Calculated properties

InScB2N4 (I-42m), on the lattice of InGaB2N4 | MACE-MPA-0 (machine-learned potential) | elastic constant C44: 21.27 GPa | Voigt-Reuss-Hill Poisson ratio ν_VRH: 0.410 | polycrystalline longitudinal elastic wave velocity v_l: 7.827 km s⁻¹ | shear sound speed (polycrystalline): 3.054 km s⁻¹ | Θ_D (elastic): 489.6 K
Sb4Te2S (R-3m, No. 166) | r2SCAN+D3(BJ) | elastic constant C44: 23.08 GPa | Voigt-Reuss-Hill Poisson ratio ν_VRH: 0.235
SrPdGa (P-62m, No. 189) | PET-OMat-S (machine-learned potential) | elastic constant C44: 32.33 GPa | Voigt-Reuss-Hill Poisson ratio ν_VRH: 0.394 | polycrystalline longitudinal elastic wave velocity v_l: 3.352 km s⁻¹ | shear sound speed (polycrystalline): 1.400 km s⁻¹ | Θ_D (elastic): 166.0 K
CsHgInCl6 (P312) | PET-OMat-S (machine-learned potential) | elastic constant C44: 4.84 GPa | Voigt-Reuss-Hill Poisson ratio ν_VRH: 0.362 | polycrystalline longitudinal elastic wave velocity v_l: 2.359 km s⁻¹ | shear sound speed (polycrystalline): 1.098 km s⁻¹ | Θ_D (elastic): 111.7 K
Al6NAs5 (R3, No. 146) | MACE-MPA-0 (machine-learned potential) | elastic constant C44: 25.35 GPa | Voigt-Reuss-Hill Poisson ratio ν_VRH: 0.331 | Vickers hardness (empirical model): 4.418 GPa | polycrystalline longitudinal elastic wave velocity v_l: 5.603 km s⁻¹ | shear sound speed (polycrystalline): 2.817 km s⁻¹ | Θ_D (elastic): 342.7 K
Ba2Pb4TiO8 (I4/mmm, No. 139) | MACE-MPA-0 (machine-learned potential) | elastic constant C44: 34.23 GPa | Voigt-Reuss-Hill Poisson ratio ν_VRH: 0.309 | polycrystalline longitudinal elastic wave velocity v_l: 4.253 km s⁻¹ | shear sound speed (polycrystalline): 2.235 km s⁻¹ | Θ_D (elastic): 278.9 K
Sc5Sb4S (I4/m, No. 87) | PET-OMat-S (machine-learned potential) | elastic constant C44: 24.66 GPa | Voigt-Reuss-Hill Poisson ratio ν_VRH: 0.269 | polycrystalline longitudinal elastic wave velocity v_l: 4.793 km s⁻¹ | shear sound speed (polycrystalline): 2.695 km s⁻¹ | Θ_D (elastic): 309.6 K
Pb3CdS4 (P4/mmm, No. 123) | PET-MAD-S 1.6 (machine-learned potential) | elastic constant C44: 16.77 GPa | Voigt-Reuss-Hill Poisson ratio ν_VRH: 0.295 | polycrystalline longitudinal elastic wave velocity v_l: 3.632 km s⁻¹ | shear sound speed (polycrystalline): 1.957 km s⁻¹ | Θ_D (elastic): 221.6 K